Simulation summary

DFT-r2SCAN predicts that tetragonal Ta2VRh9 [P4/mmm] has a worst-axis ρ_0λ of 13.1 ×10⁻¹⁶ Ω m².
DFT-r2SCAN gives tetragonal Ca2InSi2 [P4/mbm] a worst-axis ρ_0λ of 25.6 ×10⁻¹⁶ Ω m².